First-principles data

crystal  space group  case  method  remark  result
GaAl3P2As2  Cmm2, orthorhombic  -  r2SCAN+rVV10  -  calculated widest gap in the density of states around E_F 1.551 eV; calculated energy gap between occupied and unoccupied states 1.551 eV
Ca2Ir3PtSi4  C222, orthorhombic  -  SCAN+rVV10  -  electronic density of states near the Fermi level (within about 0.4 eV) 0.428 states/eV per atom
BaRhPd2Ga4  R-3m  neutral Ba interstitial, 32-atom cell  DFT (PBEsol)  -  electronic density of states near the Fermi level (within about 0.4 eV) 0.416 states/eV per atom
ScRu2P2  I4/mmm, tetragonal  neutral vacancy on the Sc sublattice, supercell size: 25 atoms, reference: pure elements  OFR2  doubtful: it includes the strain energy of another functional's geometry  defect formation enthalpy ΔH_f 2.92 eV
Fe2PVO7  -  (010) film, about 8 Å thick ({11-20} on the underlying hexagonal axes)  r2SCAN meta-GGA  -  magnetization M 0.73 μB per atom
L12 TiPt3  Pm-3m, cubic  Pb on the Pt site, 1 out of 24  r2SCAN+SOC  doubtful: it includes the strain energy of another functional's geometry  substitution energy 3.51 eV
ordered Cd0.5Hg0.5O  Pmmn, orthorhombic  -  r2SCAN+D3(BJ)  -  formation enthalpy -0.78 eV/atom
AuAsO4(100)  I-4, tetragonal  film thickness 12.1 Å  DFT-LDA  doubtful: it includes the strain energy of another functional's geometry  surface energy 0.42 J/m2
RuCoNi6Si8  Pm  Ge substituting for Si (site 7 of 8), 1 in 16  HSE06 hybrid DFT  -  substitution energy 0.55 eV
NaLiH2S2  C2, monoclinic  I on the S site, 1 out of 8  PBEsol+D3  doubtful  total magnetic moment per cell 0.333 μB
FeAs2O  Pmc21  -  r2SCAN0  -  calculated widest gap in the density of states around E_F 2.364 eV; calculated energy gap between occupied and unoccupied states 2.364 eV; maximum local spin moment 3.394 μB
TiVAs(100)  P4/nmm, tetragonal  film thickness 7.1 Å  HSE06 hybrid DFT  -  calculated energy gap 0.00 eV
SrLa4Te5(100)  I4/mmm, tetragonal  film thickness 6.8 Å  r2SCAN meta-GGA  -  calculated energy gap 0.00 eV
TiPt4Se5Te5  P3m1, trigonal  Br on the Te site (site 2 of 5), 1 out of 15  HSEsol  -  total magnetic moment per cell 0.545 μB; maximum local spin moment 0.083 μB
LaRh6Se8  R-3, rhombohedral  N on the Se site (3-fold site), 1 out of 16  optB88-vdW  doubtful: it includes the strain energy of another functional's geometry  substitution energy 1.14 eV
Pd6B  C2/c, monoclinic  -  r2SCAN meta-GGA  -  cell parameter a 4.941 angstrom; lattice constant b 8.531 angstrom; c 9.448 angstrom
Sc4AgCu2Zn  R-3m, rhombohedral  neutral vacancy on the Ag sublattice, periodic cell with 32 atoms  r2SCAN meta-GGA  -  mean radial displacement of the defect's first coordination shell (positive outward) -0.093 angstrom; displacement d_max of the most displaced host atom 0.100 angstrom
Rh3Cu5  R-3m, rhombohedral  neutral vacancy on the Cu sublattice (site 1 of 3), periodic cell with 32 atoms  r2SCAN+SOC  -  electronic density of states near the Fermi level (within about 0.4 eV) 0.936 states/eV per atom
AsP  -  2D sheet  r2SCAN meta-GGA  doubtful  electron affinity (EA) 4.19 eV
RaMg2S3  Immm, orthorhombic  Bi on the S site (6-fold site), 1 out of 27  r2SCAN meta-GGA  -  cell parameter a 4.229 angstrom; lattice constant b 5.274 angstrom; c 13.10 angstrom; ⟨d⟩ from the doped site to its 2 NNs 2.737 angstrom; volume change per atom 1.786 %
Sc2PdAg  Fm-3m, cubic  neutral vacancy on the Pd sublattice, periodic cell with 32 atoms  PBEsol+DMFT  -  max. long-lived d moment (PM state) 0.007 μB; highest instantaneous on-site magnetic moment of the d electrons 0.743 μB
SrAg5Se4  Immm  neutral Ag vacancy (4-fold site), 30-atom cell  DFT-LDA  -  electronic density of states near the Fermi level (within about 0.4 eV) 0.430 states/eV per atom
ScAg2Zn(110)  P4mm, tetragonal  film thickness 7.0 Å  HSE06 hybrid DFT  -  electronic density of states near the Fermi level (within about 0.2 eV) 0.516 states/eV per atom
Ga4Al3AsSb6  P1  neutral Ga vacancy (site 4 of 4), 42-atom cell, from the pure elements  LAK  doubtful: it includes the strain energy of another functional's geometry  defect formation enthalpy ΔH_f 2.33 eV